DFT results

the (110) rutile tungsten(IV) oxide surface (10.5 Å thick film) was studied in PBEsol, where its N(E) within ~0.2 eV of EF equals 0.352 states/eV per atom.

A (111) surface slab of Ga6MnLa2 (film thickness ~10 Å, plane indexed on the ordered lattice, Al replacing the outermost Ga atoms) was studied in PBEsol, where its N(E) within ~0.2 eV of EF equals 0.602 states/eV per atom, its spin polarization near the Fermi level equals 3.67 % and its maximum site-projected spin moment equals 2.303 μB.

RuIrSi4 in R-3m was studied in PBE, where its N(E) within ~0.2 eV of EF equals 0.545 states/eV per atom.

A (110) surface slab of AgSe (~10 Å thick) was studied in optB88-vdW, where its N(E) within ~0.2 eV of EF equals 0.942 states/eV per atom.

Within r2SCAN, the (11-20) hexagonal AlCrNbC surface in P-6m2, #187 (4.5 Å thick film) is found to have a N(E) within ~0.2 eV of EF of 0.775 states/eV per atom.

Within PBE, Nb2V2CN3 in Cm is found to have a N(E) within ~0.2 eV of EF of 0.466 states/eV per atom.

Within r2SCAN, a (100) film of NiGe (about 8 Å thick) is found to have a N(E) within ~0.2 eV of EF of 0.490 states/eV per atom.

the (010) orthorhombic InHf surface in Pnma, #62 (4.1 Å thick film) was studied in PBE, where its N(E) within ~0.2 eV of EF equals 0.883 states/eV per atom.

Within PBE, the (100) monoclinic NbHf3N4 surface in C2/m, #12 (10.4 Å thick film) is found to have a N(E) within ~0.2 eV of EF of 0.502 states/eV per atom.

The (11-20) surface of NiFe in P-6m2 (7.4 Å film) was studied in PBEsol, where its N(E) within ~0.2 eV of EF equals 1.064 states/eV per atom and its maximum site-projected spin moment equals 2.945 μB.

cubic titanium monosilicide in Fm-3m, #225 was studied in PBE, where its N(E) within ~0.2 eV of EF equals 0.291 states/eV per atom and its mean Fermi speed equals 3.504 10⁵ m/s.

the (001) monoclinic ReMnGe2 surface in P21, #4 (9.6 Å thick film) was studied in r2SCAN, where its N(E) within ~0.2 eV of EF equals 0.465 states/eV per atom, its spin polarization near the Fermi level equals -0.93 % and its maximum site-projected spin moment equals 3.226 μB.

Within LDA, the (100) surface of CaBGeP in P4/nmm (6.0 Å film) (remark: doubtful) is found to have a N(E) within ~0.2 eV of EF of 0.550 states/eV per atom.

Within LDA, a (010) film of LiBC5 (about 12 Å thick ({10-10} on the underlying hexagonal axes), with Si for the outermost C) is found to have a N(E) within ~0.2 eV of EF of 0.047 states/eV per atom.

the (11-20) rhombohedral Si2CGe surface in R3m, #160 (6.7 Å thick film) was studied in PBE (remark: doubtful), where its N(E) within ~0.2 eV of EF equals 0.321 states/eV per atom.

Within PBEsol, the (11-20) surface of TiAl in P-6m2 (7.1 Å film) is found to have a N(E) within ~0.2 eV of EF of 0.915 states/eV per atom.